First-principles data

Compound  Symmetry  Method  Remark  Hole mass (harmonic mean over directions) [m_e]
Ba₄BiTe₂I  I4/mmm, tetragonal  MS-PBEl  -  0.402
Lu₇InO₁₂  Pm, monoclinic  AK13  doubtful  2.585
SrAg₂Se₂  I4/mmm, tetragonal  r2SCAN  -  0.818
RbMgAsBrCl₅  P1, triclinic  LDA  doubtful  7.285
Cd₄Pb₂Se₃STe₂  C2, monoclinic  r2SCAN  doubtful  0.773
Cu₂AlInSeSTe₂  P1, triclinic  mTASK  -  0.398
MgCd₄S₂Se₃  Imm2, orthorhombic  TM  -  0.343
AgIn₂BiI₆  R3, rhombohedral  vdW-DF3-opt2  -  0.986